{"formula": "Zr₆TiHf", "sg": "Cmmm, #65", "xc": "HSE", "heat of formation [eV per atom]": 0.17}
{"formula": "SnAgZr", "sg": "P6₃mc, #186", "xc": "HSE", "volume per atom [Å³ per atom]": 20.6}